At the DFT-LDA level, the (100) surface of UGeTe (space group I4/mmm) (4.1 Å film) shows a net magnetic moment μ of 0.7 Bohr magnetons per atom.

At the DFT-LDA level, the (100) surface of Li2TlMnBr6 (space group P-1) (15.6 Å film) shows a net magnetic moment μ of 0.4 Bohr magnetons per atom.

At the GGA-PBEsol level, a (100) thin film of Zn2Ge3O8 (film thickness ~10 Å, plane indexed on the ordered lattice, Cu replacing the outermost Zn atoms) shows a net magnetic moment μ of 0.1 Bohr magnetons per atom.

At the GGA-PBEsol level, NiCuSrF6 (space group No. 5) shows a net magnetic moment μ of 0.3 Bohr magnetons per atom.

When Fe0.25Ni0.75 (Pm-3m) is measured, the saturation moment per atom is 1.22 μB (single crystal, 300 K, atomically ordered, volume magnetization). According to HISS, FeNi3 (space group Fmmm) has a net magnetic moment μ of 1.4 Bohr magnetons per atom.

At the HSE06 hybrid DFT level, Cu4AgNi3 (space group No. 25) shows a net magnetic moment μ of 0.4 Bohr magnetons per atom.

At the HSE06 hybrid DFT level, Pt4Fe (space group No. 87) shows a net magnetic moment μ of 1.1 Bohr magnetons per atom.

According to EV93, Cr2TiO6 (space group No. 162) has a net magnetic moment μ of 0.4 Bohr magnetons per atom.